amorphous In-Zn oxide (In:Zn = 1:2), O atom (bonded to 2 In and 2 Zn; 3.70 Å from the defect) at an O vacancy with one H 4.2 Å away (charge -1; as H on metal; the missing O was bonded to 2 In and 2 Zn; the metals nearest to the vacant site are In at 1.6 Å, Zn at 2.0 Å, Zn at 2.5 Å, In at 3.1 Å and Zn at 3.3 Å) by LAK on r2SCAN geometries (remark: such values missed their lab check; a learned potential made the glass; it may ionize in a larger cell; metals trap two of the electrons, and in HSE06 such forms are almost never as stable as charge +1) => electric quadrupole coupling constant C_Q of the O-17 nucleus 2.14 MHz
amorphous InGaO_x (In/Ga = 2/1), O atom (bonded to 2 In and 1 Ga; 3.19 Å from the defect) at an O vacancy holding two H (charge +2; as one H on metal and a hydroxyl; the missing O was bonded to 2 In and 2 Ga; nearest metals Ga at 1.9 Å, In at 2.2 Å, In at 2.3 Å, Ga at 3.3 Å and Ga at 3.5 Å) by LAK on r2SCAN geometries (remark: such values missed their lab check; a learned potential made the glass) => electric quadrupole coupling constant C_Q of the O-17 nucleus 3.56 MHz
amorphous mixed oxide of indium, gallium and zinc in the atomic proportions 3:2:1, O atom (bonded to 2 In, 1 Ga and 1 Zn; 3.30 Å from the defect) at an O vacancy (charge 0; the missing O was bonded to 1 In, 1 Ga and 1 Zn; nearest metals In at 1.8 Å, Ga at 2.5 Å, Zn at 2.6 Å, Zn at 2.7 Å and In at 3.3 Å) by HSE06 on r2SCAN geometries (remark: such values missed their lab check; a learned potential made the glass; it may ionize in a larger cell) => electric quadrupole coupling constant C_Q of the O-17 nucleus -2.71 MHz
non-crystalline Ga<sub>2</sub>O<sub>3</sub>, O atom (bonded to 3 Ga; 2.80 Å from the defect) at interstitial H (charge +1; as a hydroxyl; nearest metals Ga at 2.5 Å, Ga at 2.5 Å, Ga at 2.8 Å, Ga at 2.9 Å and Ga at 3.2 Å) by HSE06 on r2SCAN geometries (remark: such values missed their lab check; a learned potential made the glass; includes a lasting rearrangement of the glass) => electric quadrupole coupling constant C_Q of the O-17 nucleus -3.97 MHz
amorphous GaZnO_x (Ga/Zn = 1/5), O atom (bonded to 4 Zn; 3.99 Å from the defect) at an O vacancy (charge +2; the missing O was bonded to 2 Ga and 1 Zn; nearest metals Ga at 1.9 Å, Zn at 2.2 Å, Zn at 3.3 Å, Zn at 3.5 Å and Zn at 3.5 Å) by LAK on r2SCAN geometries (remark: such values missed their lab check; a learned potential made the glass; includes a lasting rearrangement of the glass) => electric quadrupole coupling constant C_Q of the O-17 nucleus 2.69 MHz
non-crystalline In<sub>2</sub>O<sub>3</sub>, O atom (bonded to 3 In; 2.82 Å from the defect) at interstitial H (charge -1; as a hydroxyl; nearest metals In at 2.5 Å, In at 2.6 Å, In at 2.8 Å, In at 2.8 Å and In at 3.0 Å) by LAK on r2SCAN geometries (remark: such values missed their lab check; a learned potential made the glass; it may ionize in a larger cell; metals trap two of the electrons, and in HSE06 such forms are almost never as stable as charge +1; includes a lasting rearrangement of the glass) => electric quadrupole coupling constant C_Q of the O-17 nucleus 3.12 MHz
amorphous Ga-Zn oxide (Ga:Zn = 1:2), O atom (bonded to 1 Ga and 2 Zn; 3.16 Å from the defect) at an O vacancy (charge 0; the missing O was bonded to 1 Ga and 2 Zn; nearest metals Ga at 1.5 Å, Zn at 1.5 Å, Zn at 1.9 Å, Ga at 3.0 Å and Zn at 3.3 Å) by HSE06 on r2SCAN geometries (remark: such values missed their lab check; a learned potential made the glass; the sign means little, as η is near 1) => electric quadrupole coupling constant C_Q of the O-17 nucleus 3.31 MHz
amorphous InGaO_x (In/Ga = 1/2), O atom (bonded to 3 Ga; to 1 In and 2 Ga without the defect; 3.17 Å from the defect) at an O vacancy (charge 0; the missing O was bonded to 3 Ga; nearest metals Ga at 1.4 Å, Ga at 1.6 Å, Ga at 2.3 Å, In at 3.2 Å and In at 3.7 Å) by LAK on r2SCAN geometries (remark: such values missed their lab check; a learned potential made the glass; includes a lasting rearrangement of the glass) => electric quadrupole coupling constant C_Q of the O-17 nucleus 4.26 MHz
amorphous mixed oxide of indium, gallium and zinc in the atomic proportions 1:4:1, O atom (bonded to 3 Ga; 3.18 Å from the defect) at interstitial H (charge -1; as a hydroxyl; nearest metals Ga at 2.5 Å, Ga at 2.6 Å, In at 2.8 Å, Ga at 2.8 Å and Ga at 3.6 Å) by HSE06 on r2SCAN geometries (remark: such values missed their lab check; a learned potential made the glass; metals trap two of the electrons, and in HSE06 such forms are almost never as stable as charge +1) => electric quadrupole coupling constant C_Q of the O-17 nucleus 4.86 MHz
amorphous In-Ga-Zn oxide (In:Ga:Zn = 4:1:1), O atom (bonded to 3 In and 1 Ga; 3.88 Å from the defect) at an O vacancy with one H 4.1 Å away (charge -1; as H on metal; the missing O was bonded to 3 In and 1 Ga; the metals nearest to the vacant site are In at 1.6 Å, In at 1.7 Å, In at 2.5 Å, In at 3.3 Å and In at 3.4 Å) by r2SCAN meta-GGA (remark: such values missed their lab check; a learned potential made the glass; it may ionize in a larger cell; metals trap two of the electrons, and in HSE06 such forms are almost never as stable as charge +1) => electric quadrupole coupling constant C_Q of the O-17 nucleus 4.32 MHz, quadrupole asymmetry parameter η 0.20
amorphous InGaO_x (In/Ga = 1/5), O atom (bonded to 3 Ga; 2.68 Å from the defect) at an O vacancy holding one H (charge +1; as H on metal; the missing O was bonded to 1 In and 2 Ga; nearest metals Ga at 1.6 Å, In at 2.3 Å, Ga at 2.7 Å, Ga at 2.9 Å and Ga at 3.2 Å) by r2SCAN meta-GGA (remark: such values missed their lab check; a learned potential made the glass; includes a lasting rearrangement of the glass) => electric quadrupole coupling constant C_Q of the O-17 nucleus 4.08 MHz, quadrupole asymmetry parameter η 0.21
amorphous mixed oxide of indium, gallium and zinc in the atomic proportions 1:1:2, O atom (bonded to 1 Ga and 2 Zn; 3.06 Å from the defect) at an O vacancy (charge +2; the missing O was bonded to 1 Ga and 3 Zn; nearest metals Zn at 2.2 Å, Zn at 2.3 Å, Zn at 2.3 Å, Ga at 2.7 Å and Zn at 3.2 Å) by HSE06 on r2SCAN geometries (remark: such values missed their lab check; a learned potential made the glass) => electric quadrupole coupling constant C_Q of the O-17 nucleus 4.79 MHz